According to ωB97M-V//ωB97X-D3(BJ), the gas-phase dissociative ionization e⁻ + InBr3(C2H4) → InBr3⁺ + C2H4 + 2 e⁻ (remark: not checked against measurements) has a thermodynamic threshold energy at 0 K of 10.71 eV.